Simulation summary

[HSE06-D3(BJ)//r²SCAN+rVV10] Si0.5Ge0.5(100)-(2×1), with one H on each dimer atom, reaction Si-H* + SiH2Cl2 → Si-Cl* + SiH3Cl, 1.22 nm² cell (remark: r2SCAN+rVV10 missed its lab check on barriers; one random arrangement of the alloy): activation barrier (from the adsorbed state) = 1.43 eV, transition-state energy (relative to the separated reactants) = 0.98 eV
[r²SCAN+rVV10] methyl-terminated amorphous SiO2 with residual OH (2.8 Si-CH3 and 1.4 OH per nm²), a model of SiOCH, reaction toluidine → C7H8N* + H* (by N-H scission, opening one of the surface's Si-O bonds; toluidine = p-toluidine), 1.45 nm² cell (remark: one patch of a glass that a learned potential made; the slab may have a lower form): H-O distance at the transition state (a bond that the reaction forms) = 1.19 Å, N-Si distance at the transition state (a bond that the reaction forms) = 1.85 Å, N-H distance at the transition state (a bond that the reaction breaks) = 1.25 Å, O-Si distance at the transition state (a bond that the reaction breaks) = 2.23 Å, lower bound on the transition state's imaginary frequency = 738 cm-1